DFT results

ordered Sn$_{0.625}$Si$_{0.375}$ [P$\bar{4}$3m] | r2SCAN meta-GGA (remark: doubtful: it includes the strain energy of another functional's geometry) | ΔE$_{mix}$ vs. Fd$\bar{3}$m Si and Fd$\bar{3}$m Sn 143.4 meV per atom